Calculated properties

We ran DFT (r2SCAN) on AgPdTi₈Zn₂ (I4/mmm) and found that its density is 6.185 g cm⁻³, its mean nearest-neighbour distance is 2.774 angstrom, its lattice parameter a is 4.232 angstrom, its c-axis lattice parameter is 21.82 angstrom, its average distance from Ag to its 12 nearest neighbors is 2.883 angstrom and its average distance from Pd to its 12 nearest neighbors is 2.883 angstrom.
Experimentally, PdV3 (Pm-3n) has a = 4.816 Å (Cr3Si type). We ran DFT-PBEsol on A15 PdV₃ (Pm3̄n) and found that its density is 8.033 g cm⁻³, its mean nearest-neighbour distance is 2.445 angstrom, its lattice parameter a is 4.750 angstrom and its average distance from V to its 14 nearest neighbors is 2.760 angstrom.
We ran DFT (r2SCAN) on YScSi3Ge3 (C2/m) and found that its density is 4.820 g cm⁻³, its mean nearest-neighbour distance is 2.534 angstrom, its lattice parameter a is 20.48 angstrom, its b-axis length is 3.869 angstrom, its c-axis lattice parameter is 7.582 angstrom and its conventional-cell β is 90.07 degrees.
We ran hybrid DFT (HSE06) on Mg₆S₅SeTe₂Zn₂ (Fmm2) and found that its density is 3.243 g cm⁻³, its mean nearest-neighbour distance is 2.478 angstrom, its lattice parameter a is 8.213 angstrom, its b-axis length is 8.309 angstrom, its c-axis lattice parameter is 23.14 angstrom and its average distance from Se to its 4 nearest neighbors is 2.559 angstrom.
We ran DFT (r2SCAN) on Cd₂HgS₃Se₃Zn₃ (Cm) and found that its density is 5.491 g cm⁻³, its mean nearest-neighbour distance is 2.436 angstrom, its lattice parameter a is 17.94 angstrom, its b-axis length is 4.053 angstrom, its c-axis lattice parameter is 8.156 angstrom and its conventional-cell β is 103.2 degrees.
When AlBaOSr₂ (P4/mmm) is calculated with DFT (r2SCAN), the density is 4.037 g cm⁻³, the mean nearest-neighbour distance is 2.828 angstrom, the lattice parameter a is 5.165 angstrom, the c-axis lattice parameter is 5.482 angstrom, the average distance from Ba to its 2 nearest neighbors is 2.741 angstrom and the average distance from Sr to its 2 nearest neighbors is 2.583 angstrom.
We ran DFT (r2SCAN) on Hf2NbZr3GeSi2 (Amm2) and found that its density is 8.221 g cm⁻³, its mean nearest-neighbour distance is 2.749 angstrom, its lattice parameter a is 3.719 angstrom, its b-axis length is 12.70 angstrom, its c-axis lattice parameter is 7.290 angstrom and its average distance from Hf to its 11 nearest neighbors is 3.051 angstrom.
When DyGdO₈V₂ (I4̄m2) is calculated with DFT-PBEsol, the density is 5.693 g cm⁻³, the mean nearest-neighbour distance is 1.808 angstrom, the lattice parameter a is 7.147 angstrom, the c-axis lattice parameter is 6.278 angstrom, the average distance from Gd to its 8 nearest neighbors is 2.379 angstrom and the average distance from Dy to its 8 nearest neighbors is 2.366 angstrom.
When Rh2Co5RuNi4 (Cm) is calculated with DFT (r2SCAN), the density is 9.979 g cm⁻³, the mean nearest-neighbour distance is 2.460 angstrom, the lattice parameter a is 5.178 angstrom, the b-axis length is 8.243 angstrom, the c-axis lattice parameter is 6.649 angstrom and the conventional-cell β is 101.2 degrees.
We ran DFT (r2SCAN) on Ag₃Ba₄LiPd₄Zn₄ (R3m) and found that its density is 6.571 g cm⁻³, its mean nearest-neighbour distance is 2.781 angstrom, its lattice parameter a is 9.027 angstrom, its c-axis lattice parameter is 16.84 angstrom, its average distance from Ag to its 6 nearest neighbors is 2.751 angstrom and its average distance from Li to its 6 nearest neighbors is 2.655 angstrom.
We ran DFT (r2SCAN) on Zr6Sn2Ge (P-62m) and found that its density is 7.159 g cm⁻³, its mean nearest-neighbour distance is 2.880 angstrom, its lattice parameter a is 7.710 angstrom, its c-axis lattice parameter is 3.863 angstrom and its average distance from Zr to its 11 nearest neighbors is 3.167 angstrom.
We ran DFT (r2SCAN) on Ca₂N₂P₂SnZr (P2/m) and found that its density is 4.372 g cm⁻³, its mean nearest-neighbour distance is 2.495 angstrom, its lattice parameter a is 6.510 angstrom, its b-axis length is 3.579 angstrom, its c-axis lattice parameter is 6.619 angstrom and its conventional-cell β is 110.6 degrees.
We ran DFT (r2SCAN) on Cu₈GeSi₃ (I4mm) and found that its density is 7.134 g cm⁻³, its mean nearest-neighbour distance is 2.388 angstrom, its lattice parameter a is 5.146 angstrom, its c-axis lattice parameter is 11.70 angstrom, its average distance from Ge to its 9 nearest neighbors is 2.530 angstrom and its average distance from Si to its 9 nearest neighbors is 2.504 angstrom.
When AgAuPt₂W₂ (Imma) is calculated with DFT (r2SCAN), the density is 18.23 g cm⁻³, the mean nearest-neighbour distance is 2.739 angstrom, the lattice parameter a is 3.951 angstrom, the b-axis length is 3.958 angstrom, the c-axis lattice parameter is 24.75 angstrom and the average distance from Ag to its 12 nearest neighbors is 2.888 angstrom.
When Pb₇PdPt₂ (Fmm2) is calculated with DFT (r2SCAN), the density is 12.69 g cm⁻³, the mean nearest-neighbour distance is 2.916 angstrom, the lattice parameter a is 10.20 angstrom, the b-axis length is 14.13 angstrom, the c-axis lattice parameter is 14.14 angstrom and the average distance from Pt to its 9 nearest neighbors is 3.000 angstrom.
When AuInSe₂ (Fmm2) is calculated with hybrid DFT (HSE06), the density is 6.568 g cm⁻³, the mean nearest-neighbour distance is 2.480 angstrom and the average distance from Se to its 3 nearest neighbors is 2.575 angstrom.
When CoCu₇Pt₄ (P2/m) is calculated with DFT (r2SCAN), the density is 13.76 g cm⁻³, the mean nearest-neighbour distance is 2.564 angstrom, the lattice parameter a is 5.272 angstrom, the b-axis length is 3.695 angstrom, the c-axis lattice parameter is 8.335 angstrom and the conventional-cell β is 107.3 degrees.
When In₄NbRh₆Ti (I4/mmm) is calculated with DFT (r2SCAN), the density is 10.34 g cm⁻³, the mean nearest-neighbour distance is 2.720 angstrom, the lattice parameter a is 4.427 angstrom, the c-axis lattice parameter is 19.96 angstrom, the average distance from Ti to its 8 nearest neighbors is 2.654 angstrom and the average distance from Nb to its 8 nearest neighbors is 2.654 angstrom.
When Ag₃AuPd₂₀ (I4/mmm) is calculated with DFT (r2SCAN), the density is 11.98 g cm⁻³, the mean nearest-neighbour distance is 2.762 angstrom, the lattice parameter a is 5.546 angstrom, the c-axis lattice parameter is 23.87 angstrom, the average distance from Au to its 12 nearest neighbors is 2.823 angstrom and the average distance from Ag to its 12 nearest neighbors is 2.824 angstrom.
We ran DFT (r2SCAN) on BPTa₄ (I422) and found that its density is 14.57 g cm⁻³, its mean nearest-neighbour distance is 2.517 angstrom, its average distance from B to its 10 nearest neighbors is 2.523 angstrom and its average distance from P to its 10 nearest neighbors is 2.523 angstrom.
We ran DFT (r2SCAN) on BiGeSc₂Te₂Y₂ (P2/m) and found that its density is 6.112 g cm⁻³, its mean nearest-neighbour distance is 2.915 angstrom, its lattice parameter a is 7.366 angstrom, its b-axis length is 4.245 angstrom, its c-axis lattice parameter is 7.371 angstrom and its conventional-cell β is 108.5 degrees.
Measurements on O2Ti (phase not stated) find a density of 4.24 g/cm³ (given as specific gravity). When O₂Ti (P6₃/mmc) is calculated with hybrid DFT (HSE06), the density is 1.843 g cm⁻³, the mean nearest-neighbour distance is 1.801 angstrom, the lattice parameter a is 5.884 angstrom, the c-axis lattice parameter is 9.597 angstrom and the average distance from Ti to its 4 nearest neighbors is 1.801 angstrom.
We ran DFT (r2SCAN) on Zr3Sc3Sn2 (Fmmm) and found that its density is 5.987 g cm⁻³, its mean nearest-neighbour distance is 3.137 angstrom, its lattice parameter a is 8.847 angstrom, its b-axis length is 8.899 angstrom, its c-axis lattice parameter is 9.102 angstrom and its average distance from Sc to its 12 nearest neighbors is 3.164 angstrom.
When Ag₂C₂N₂STe (Pmn2₁) is calculated with DFT (r2SCAN), the density is 3.838 g cm⁻³, the mean nearest-neighbour distance is 1.600 angstrom, the lattice parameter a is 4.519 angstrom, the b-axis length is 7.215 angstrom, the c-axis lattice parameter is 11.34 angstrom and the average S nearest-neighbor distance is 1.650 angstrom.
We ran DFT-PBEsol on Al₄BaGe₄Sr (Cmmm) and found that its density is 4.693 g cm⁻³, its mean nearest-neighbour distance is 2.756 angstrom, its lattice parameter a is 5.999 angstrom, its b-axis length is 12.29 angstrom, its c-axis lattice parameter is 5.982 angstrom and its average distance from Ba to its 16 nearest neighbors is 3.553 angstrom.
When Cd₂GaLiSe₄ (I4̄2m) is calculated with DFT-PBEsol, the density is 4.996 g cm⁻³, the mean nearest-neighbour distance is 2.492 angstrom, the lattice parameter a is 5.987 angstrom, the c-axis lattice parameter is 11.45 angstrom and the average distance from Cd to its 4 nearest neighbors is 2.624 angstrom.
We ran DFT (r2SCAN) on Au₃LuPd (Cm) and found that its density is 16.05 g cm⁻³, its mean nearest-neighbour distance is 2.905 angstrom, its lattice parameter a is 9.322 angstrom, its b-axis length is 4.107 angstrom, its c-axis lattice parameter is 6.600 angstrom and its conventional-cell β is 134.4 degrees.
When GeIn₅SSe₃ (Cm) is calculated with DFT (r2SCAN), the density is 6.344 g cm⁻³, the mean nearest-neighbour distance is 2.811 angstrom, the lattice parameter a is 12.93 angstrom, the b-axis length is 5.733 angstrom, the c-axis lattice parameter is 9.141 angstrom and the conventional-cell β is 134.9 degrees.
When Al₃CoCu₂Li₂Zr (Amm2) is calculated with DFT (r2SCAN), the density is 4.720 g cm⁻³, the mean nearest-neighbour distance is 2.512 angstrom, the lattice parameter a is 2.854 angstrom, the b-axis length is 12.83 angstrom, the c-axis lattice parameter is 7.150 angstrom and the average distance from Li to its 15 nearest neighbors is 2.922 angstrom.
When C₂NbTi₅ (Pm) is calculated with DFT (r2SCAN), the density is 5.010 g cm⁻³, the mean nearest-neighbour distance is 2.096 angstrom, the lattice parameter a is 3.107 angstrom, the b-axis length is 4.170 angstrom, the c-axis lattice parameter is 9.119 angstrom and the conventional-cell β is 92.32 degrees.
When AgAu₃O₄ (P1̄) is calculated with DFT (r2SCAN), the density is 10.06 g cm⁻³, the mean nearest-neighbour distance is 2.012 angstrom, the lattice parameter a is 6.716 angstrom, the b-axis length is 6.724 angstrom, the c-axis lattice parameter is 6.769 angstrom and the average distance from Au to its 2 nearest neighbors is 2.007 angstrom.
We ran r2SCAN+D3(BJ) on PtS₄Sn (C2/m) and found that its density is 5.878 g cm⁻³, its mean nearest-neighbour distance is 2.420 angstrom and its average distance from Pt to its 6 nearest neighbors is 2.396 angstrom.